At the LDA level, ZrTi<sub>2</sub>O (Imma, #74) (remark: doubtful: it includes the strain energy of another functional's geometry) shows a mixing enthalpy with respect to R-3c Zr<sub>3</sub>O and R-3c Ti<sub>3</sub>O of -33.06 meV per atom.
According to PBEsol, ZrTi<sub>5</sub>O<sub>2</sub> (Imm2, #44) (remark: doubtful: the cell and its end members may not have kept one structure) has a mixing enthalpy with respect to R-3c Zr<sub>3</sub>O and R-3c Ti<sub>3</sub>O of 0.343 meV per atom.